ordered SnSe0.75Te0.25, sheet | GLLB-SC | computed lowest direct bandgap 1.812 eV